Relaxed structures from a DFT study of an ordered monolayer of the alkene C12H7F17 (Si-H* + R-CH=CH2 → Si-CH2CH2R*, R = 1H,1H,2H,2H-perfluorodecyl) on Si(110), with one H on each top Si atom

They can include metastable forms, forms that only their symmetry keeps from distorting, and reference structures, such as a clean host or a free molecule. Many lattices were held, and may come from another functional. Learned potentials proposed many of the starting structures, and made any amorphous part.

A slab (24 C, 34 F, 26 H and 30 Si atoms), relaxed in rev-vdW-DF2 with the first 12 atoms held:
114
Lattice="11.531 0 0 0 5.4358 0 0 0 48" pbc="T T F"
H 0 0.874 1
H 3.844 0.874 1
H 7.687 0.874 1
H 1.922 3.203 1
H 5.766 3.203 1
H 9.609 3.203 1
Si 0 0 2.214
Si 3.844 0 2.214
Si 7.687 0 2.214
Si 1.922 4.077 2.214
Si 5.766 4.077 2.214
Si 9.609 4.077 2.214
Si 0.001 1.356 4.139
Si 3.843 1.356 4.146
Si 7.69 1.358 4.136
Si 1.921 2.72 4.14
Si 5.766 2.72 4.135
Si 9.613 2.722 4.148
Si 0.001 0.01 6.072
Si 1.92 4.074 6.07
Si 5.765 4.076 6.059
Si 9.616 4.077 6.084
Si 3.839 5.432 6.076
Si 7.697 5.434 6.057
Si 3.836 1.332 8.021
Si 7.71 1.364 7.971
Si 11.526 1.378 7.994
Si 1.929 2.723 8.002
Si 5.764 2.68 7.953
Si 9.615 2.756 8.043
Si 5.761 4.056 9.836
Si 11.517 0.02 9.912
Si 1.908 4.103 9.917
Si 7.666 5.421 9.866
Si 9.607 4.089 10.015
Si 3.86 5.422 9.97
H 0.032 0.919 11.122
H 7.537 0.87 11.082
H 1.847 3.204 11.131
H 5.824 3.204 11.077
H 9.271 2.041 11.392
H 3.574 1.938 11.544
C 4.134 0.987 11.58
H 5.204 1.259 11.557
C 9.564 3.073 11.649
H 10.586 3.012 12.064
H 7.633 3.907 12.18
H 1.712 5.26 12.471
C 8.583 3.647 12.682
H 4.115 4.61 12.814
C 3.808 0.238 12.88
H 8.979 4.593 13.096
C 2.325 0.327 13.237
H 2.018 1.388 13.235
H 7.97 1.7 13.41
H 4.4 0.67 13.71
C 8.245 2.686 13.829
H 6.177 3.344 13.981
F 11.372 4.341 14.231
H 9.122 2.532 14.479
C 7.065 3.252 14.63
H 2.338 4.094 14.645
C 2.047 5.157 14.609
F 0.059 1.053 14.748
H 7.302 4.262 15.003
C 0.586 5.23 14.992
H 2.639 0.246 15.377
F 6.331 1.119 15.435
F 4.416 3.102 15.729
C 6.683 2.41 15.826
F 9.554 4.511 16.259
C 0.362 4.913 16.499
C 5.469 2.989 16.615
F 7.744 2.29 16.691
F 0.721 3.605 16.712
F 5.809 4.246 17.03
F 10.197 1.034 17.075
C 10.46 5.134 17.074
F 1.213 0.29 17.201
F 4.206 1.127 17.405
C 4.961 2.176 17.859
F 3.193 3.75 18.113
F 7.983 5.185 18.442
F 6.024 1.682 18.548
F 10.169 3.227 18.471
C 10.288 4.582 18.536
C 4.089 3.03 18.85
F 2.306 1.505 19.258
F 11.4 4.896 19.261
C 9.046 5.154 19.295
F 4.905 3.892 19.526
F 9.336 0.989 19.692
C 3.303 2.174 19.905
F 7.887 3.253 20.138
F 4.162 1.267 20.455
F 2.086 4.134 20.527
C 8.646 4.305 20.558
F 6.798 0.299 21.018
F 0.485 2.017 21.075
C 2.66 3.019 21.064
F 9.778 3.826 21.155
C 7.839 5.1 21.633
C 1.571 2.234 21.871
F 3.642 3.404 21.929
F 8.652 0.596 22.213
F 2.101 1.032 22.249
F 6.387 3.303 22.334
C 7.257 4.226 22.793
F 0.569 4.169 22.882
C 1.053 2.94 23.167
F 8.253 3.597 23.456
F 0.054 2.19 23.686
F 6.606 5.042 23.654
F 2.031 3.054 24.09

A slab (24 C, 34 F, 26 H and 30 Si atoms), relaxed in rev-vdW-DF2 with the first 12 atoms held:
114
Lattice="-7.6873 5.4358 0 -3.8437 -5.4358 0 0 0 48" pbc="T T F"
H -3.844 -4.562 1
H -5.766 -2.233 1
H -1.922 -2.233 1
H -7.687 0.874 1
H -3.844 0.874 1
H -5.766 3.203 1
Si -5.766 -1.359 2.214
Si -1.922 -1.359 2.214
Si -7.687 0 2.214
Si -3.844 0 2.214
Si 0 0 2.214
Si -5.766 4.077 2.214
Si -3.841 -4.08 4.148
Si -5.766 -2.722 4.133
Si -1.921 -2.713 4.142
Si -7.688 1.358 4.136
Si -5.764 2.716 4.128
Si -3.845 1.35 4.151
Si -5.763 4.074 6.045
Si -5.77 -1.37 6.057
Si -1.919 -1.353 6.068
Si -11.524 0.007 6.087
Si -7.688 0 6.059
Si -3.848 -0.007 6.09
Si -3.83 -4.075 8.03
Si -5.774 -2.744 7.969
Si -1.919 -2.694 8.001
Si -3.849 1.327 8.043
Si -7.692 1.371 7.977
Si -5.755 2.707 7.953
Si -5.777 4.084 9.843
Si -5.788 -1.355 9.854
Si -1.907 -1.322 9.92
Si -7.702 0.001 9.885
Si -3.827 -5.411 9.981
Si -3.87 -0.018 10.006
H -5.741 3.171 11.036
H -5.862 -2.25 11.062
H -1.834 -2.214 11.133
H -7.703 0.874 11.119
H -4.278 -3.462 11.464
C -3.686 -4.384 11.597
C -3.937 0.894 11.688
H -10.319 1.375 11.672
H -4.789 1.594 11.692
H -3.034 1.524 11.758
H -7.381 3.72 12.532
H -6.09 -0.714 12.631
H -3.55 -1.039 12.661
C -4.098 -5.082 12.901
C -4.019 -0.062 12.897
H -1.323 0.086 12.868
H -9.883 -0.664 12.998
C -7.102 4.546 13.208
C -5.436 -0.312 13.423
H -3.987 -4.362 13.736
H -3.423 0.356 13.725
H -5.884 0.642 13.755
F -7.345 -2.59 14.258
H -4.839 -2.214 14.296
F -8.901 2.483 14.25
C -5.367 -1.293 14.597
C -7.15 4.058 14.658
H -6.407 3.255 14.801
C -6.713 -1.721 15.14
F -1.798 -0.98 15.09
C -8.484 3.495 15.1
F -7.572 -0.65 15.302
H -4.785 -0.849 15.421
H -10.725 -0.566 15.35
F -10.37 1.575 16.328
F -5.658 -3.445 16.391
F -4.538 1.485 16.351
C -6.563 -2.42 16.53
F -7.525 1.89 16.55
C -8.414 2.933 16.55
C -9.738 2.421 17.201
C -3.993 2.412 17.201
F -7.922 3.939 17.344
F -2.873 -1.952 17.434
F -6.039 -1.475 17.372
F -4.903 3.409 17.394
F -9.124 0.372 18.251
F -3.224 0.451 18.316
C -9.499 1.648 18.554
C -3.719 1.695 18.582
F -4.173 -4.053 18.722
F -6.053 1.221 18.696
F -6.641 -3.04 19.297
F -8.498 2.255 19.25
C -3.064 -3.835 19.486
C -4.992 1.555 19.482
F -7.325 4.755 20.038
F -3.171 -2.621 20.102
F -5.209 -0.743 20.061
F -5.226 2.768 20.067
C -10.685 0.472 20.583
C -4.862 0.459 20.604
F -9.389 0.267 20.956
F -3.57 0.387 21.033
F -6.972 1.228 21.445
F -4.999 -4.038 21.513
C -3.819 -4.623 21.87
C -5.767 0.732 21.853
F -6.875 -1.393 22.078
F -1.213 -1.231 22.158
F -3.1 -3.748 22.629
F -5.153 1.655 22.645
C -6.054 -0.536 22.722
C -0.314 -0.426 22.762
F -4.899 -1.172 23.026
F -6.881 4.3 23.029
F -6.655 -0.15 23.87
F -0.844 0.011 23.927

A slab (24 C, 34 F, 26 H and 30 Si atoms), relaxed in rev-vdW-DF2 with the first 12 atoms held:
114
Lattice="11.531 0 0 0 5.4358 0 0 0 48" pbc="T T F"
H 0 0.874 1
H 3.844 0.874 1
H 7.687 0.874 1
H 1.922 3.203 1
H 5.766 3.203 1
H 9.609 3.203 1
Si 0 0 2.214
Si 3.844 0 2.214
Si 7.687 0 2.214
Si 1.922 4.077 2.214
Si 5.766 4.077 2.214
Si 9.609 4.077 2.214
Si -0.001 1.355 4.148
Si 3.842 1.356 4.138
Si 7.688 1.356 4.138
Si 1.919 2.719 4.135
Si 5.765 2.719 4.14
Si 9.61 2.72 4.138
Si 3.84 -0.001 6.063
Si 7.686 0.001 6.065
Si 11.528 0.001 6.084
Si 1.913 4.072 6.06
Si 5.763 4.079 6.064
Si 9.612 4.074 6.065
Si 11.523 1.319 8.046
Si 3.848 1.372 7.977
Si 7.684 1.378 7.977
Si 1.905 2.699 7.973
Si 5.765 2.746 8.005
Si 9.619 2.707 7.982
Si 7.693 0.01 9.88
Si 1.923 4.068 9.875
Si 5.767 4.105 9.939
Si 9.59 4.061 9.897
Si 3.828 5.433 9.879
Si 11.512 5.405 10.01
H 3.75 0.875 11.107
H 7.755 0.854 11.129
H 2.049 3.165 11.078
H 9.517 3.18 11.124
H 5.407 2.123 11.449
H 0.434 1.935 11.487
C 5.898 3.105 11.556
C 0.006 0.935 11.673
H 6.975 2.89 11.687
H 10.498 1.098 12.015
H 1.799 5.331 12.305
C 0.834 0.211 12.744
H 5.505 4.918 12.736
H 4.252 3.674 12.844
C 5.347 3.822 12.798
H 0.325 4.714 13.057
H 7.972 4.006 13.407
H 1.582 2.029 13.637
C 1.157 1.066 13.974
H 6.117 2.196 13.998
C 6 3.292 14.08
H 3.053 0.042 14.246
C 7.361 3.961 14.325
H 0.242 1.295 14.547
F 8.894 2.187 14.742
H 7.204 4.997 14.666
C 2.177 0.333 14.852
H 5.358 3.471 14.953
F 10.134 4.572 15.311
H 1.745 4.844 15.268
C 8.174 3.204 15.36
F 3.22 2.365 15.533
F 4.884 0.313 15.961
C 2.685 1.171 16.005
C 9.167 4.096 16.174
F 7.343 2.591 16.276
F 8.458 5.161 16.651
C 3.813 0.454 16.817
F 1.657 1.511 16.853
F 10.558 2.314 16.862
F 3.364 4.642 17.154
C 9.882 3.386 17.368
F 0.537 4.344 17.49
F 4.931 2.312 17.787
C 4.313 1.142 18.127
F 8.933 2.951 18.246
C 10.893 4.266 18.188
F 6.241 5.154 18.154
F 10.384 0.081 18.34
F 3.235 1.416 18.913
C 5.309 0.271 18.981
F 6.971 1.896 19.491
F 11.311 2.334 19.522
C 11.181 3.684 19.62
F 4.61 4.704 19.589
F 2.027 3.634 19.738
F 1.028 0.156 20.028
C 6.045 1.096 20.093
C 0.946 4.257 20.289
F 10.118 3.973 20.425
F 7.414 4.62 20.528
F 5.131 1.879 20.735
C 6.78 0.212 21.163
F 8.942 1.229 21.219
C 0.988 4.064 21.842
C 7.839 1.018 21.992
F 5.855 5.13 22.022
F 2.884 0.073 22.095
F 3.264 3.339 22.128
F 0.603 2.79 22.151
F 7.298 2.223 22.341
F 0.124 4.946 22.421
C 2.394 4.308 22.481
F 8.735 4.503 23.067
C 8.314 0.328 23.312
F 9.344 1.04 23.823
F 2.269 4.303 23.827
F 7.322 0.293 24.226

A slab (12 C, 17 F, 15 H and 20 Si atoms), relaxed in rev-vdW-DF2 with the first 8 atoms held:
64
Lattice="7.6873 0 0 0 5.4358 0 0 0 48" pbc="T T F"
H 0 0.874 1
H 3.844 0.874 1
H 1.922 3.203 1
H 5.766 3.203 1
Si 0 0 2.214
Si 3.844 0 2.214
Si 1.922 4.077 2.214
Si 5.766 4.077 2.214
Si 7.686 1.356 4.139
Si 1.924 2.718 4.138
Si 5.763 2.722 4.141
Si 3.844 1.353 4.15
Si 3.841 0.009 6.094
Si 1.929 4.072 6.065
Si 5.757 4.075 6.07
Si 0.001 5.43 6.063
Si 0.003 1.367 7.973
Si 1.929 2.725 7.996
Si 5.759 2.708 7.989
Si 3.84 1.339 8.055
Si 7.663 0.019 9.89
Si 1.9 4.101 9.911
Si 5.768 4.074 9.899
Si 3.85 5.428 10.017
H 7.632 0.928 11.093
H 1.818 3.184 11.107
H 5.857 3.211 11.129
H 3.447 1.908 11.616
C 4.032 0.973 11.661
H 5.093 1.275 11.707
H 1.629 5.255 12.264
H 4.023 4.565 12.842
C 3.657 0.173 12.921
C 2.149 0.172 13.168
H 1.795 1.205 13.337
F 7.569 3.665 13.291
H 4.174 0.606 13.796
F 7.223 0.202 14.243
H 2.245 3.74 14.29
C 1.743 4.722 14.349
C 0.25 4.461 14.364
F 5.527 2.655 14.808
H 2.034 5.183 15.306
C 7.472 3.746 15.67
F 5.271 4.651 15.747
F 0.466 2.556 15.752
C 5.941 3.462 15.831
F 3.598 1.677 16.386
F 0.168 4.534 16.722
C 5.551 2.783 17.199
F 3.342 3.708 17.247
F 6.2 1.586 17.289
C 4.01 2.524 17.379
F 1.687 0.754 17.965
F 5.962 3.59 18.22
C 3.618 1.899 18.77
F 1.396 2.789 18.808
F 4.286 0.717 18.92
C 2.087 1.619 18.939
F 3.998 2.755 19.762
F 0.329 0.777 20.276
C 1.665 0.991 20.309
F 2.287 5.247 20.52
F 1.945 1.826 21.332

A slab (12 C, 17 F, 15 H and 20 Si atoms), relaxed in rev-vdW-DF2 with the first 8 atoms held:
64
Lattice="-3.8437 5.4358 0 -3.8437 -5.4358 0 0 0 48" pbc="T T F"
H -3.844 -4.562 1
H -5.766 -2.233 1
H -1.922 -2.233 1
H -3.844 0.874 1
Si -5.766 -1.359 2.214
Si -1.922 -1.359 2.214
Si -3.844 0 2.214
Si 0 0 2.214
Si -3.844 -4.082 4.14
Si -5.762 -2.716 4.135
Si -1.924 -2.716 4.147
Si -3.842 1.361 4.135
Si -5.757 -1.356 6.057
Si -1.928 -1.368 6.088
Si -3.838 0.01 6.063
Si -3.847 5.427 6.064
Si -3.851 -4.099 7.996
Si -5.753 -2.706 7.985
Si -1.936 -2.725 8.031
Si -3.84 1.379 7.982
Si -5.731 -1.335 9.902
Si -3.803 0.012 9.886
Si -3.863 5.384 9.907
Si -1.938 -1.403 9.988
H -3.895 -4.598 11.122
H -5.687 -2.257 11.096
H -3.782 0.887 11.116
C -2.16 -2.384 11.625
H -5.462 2.093 11.573
H -3.234 -2.639 11.659
H -3.579 4.199 12.275
C -1.766 -1.632 12.908
H -2.121 -0.583 12.872
C -4.101 3.776 13.148
H -3.762 2.729 13.235
F -5.567 0.134 13.516
H -2.28 -2.097 13.771
F -5.383 -1.927 14.326
H -0.285 0.136 14.388
C -3.694 4.557 14.4
C -6.035 -0.716 14.506
F -3.479 0.702 15.127
H -4.06 4.051 15.308
C -5.581 -0.154 15.889
F -3.493 -1.272 16.147
C -4.044 -0.02 16.143
F -6.142 1.092 16.058
F -6.089 -0.997 16.842
F -1.369 0.47 16.927
F -3.786 2.045 17.332
C -3.675 0.693 17.503
C -2.222 0.364 17.991
F -2.206 -0.923 18.443
F -4.545 0.302 18.477
F -5.039 -2.993 18.571
C -1.691 1.305 19.137
F -7.4 -0.044 19.177
F -2.737 -3.078 20.048
C -0.567 0.634 20.001
F -2.723 1.643 19.964
C -3.552 -3.804 20.842
F -1.145 -0.247 20.865
F -4.349 -2.964 21.542
F -6.633 0.928 21.709

A slab (12 C, 17 F, 15 H and 20 Si atoms), relaxed in rev-vdW-DF2 with the first 8 atoms held:
64
Lattice="7.6873 0 0 0 5.4358 0 0 0 48" pbc="T T F"
H 0 0.874 1
H 3.844 0.874 1
H 1.922 3.203 1
H 5.766 3.203 1
Si 0 0 2.214
Si 3.844 0 2.214
Si 1.922 4.077 2.214
Si 5.766 4.077 2.214
Si 7.685 1.355 4.142
Si 1.926 2.715 4.132
Si 5.764 2.723 4.141
Si 3.848 1.352 4.154
Si 1.934 4.076 6.048
Si 3.845 0.011 6.103
Si 5.758 4.072 6.074
Si 0.002 5.428 6.067
Si 0.012 1.373 7.975
Si 1.938 2.729 7.97
Si 5.759 2.702 7.993
Si 3.838 1.33 8.077
Si 7.681 0.017 9.887
Si 1.909 4.091 9.883
Si 5.782 4.084 9.891
Si 3.853 5.417 10.054
H 1.801 3.119 11.022
H 7.64 0.902 11.109
H 5.892 3.242 11.137
H 4.37 1.956 11.467
C 4.017 0.943 11.722
H 1.925 1.417 12.062
H 4.855 0.47 12.27
C 2.79 1.045 12.637
H 2.32 4.364 12.57
F 0.07 3.27 13.311
C 2.4 5.168 13.319
H 0.331 0.409 13.399
H 2.985 1.809 13.413
H 3.185 4.859 14.03
C 1.058 5.323 14.046
C 0.44 4 14.433
F 5.445 2.413 14.589
F 5.994 5.016 14.658
H 1.176 0.497 14.956
F 1.345 3.219 15.13
C 6.859 4.177 15.324
C 6.062 2.891 15.713
F 3.526 1.386 16.093
F 6.947 1.958 16.17
F 4.105 4.073 16.379
F 7.265 4.788 16.476
C 4.976 3.12 16.831
C 4.145 1.851 17.219
F 1.779 0.209 17.64
F 5.007 0.904 17.69
F 2.142 2.998 17.853
F 5.595 3.566 17.961
C 3.054 2.1 18.326
C 2.273 0.819 18.755
F 0.079 1.759 19.093
F 3.657 2.612 19.437
F 3.127 5.406 19.395
C 1.059 1.067 19.712
F 0.565 5.298 20.083
F 1.443 1.741 20.818
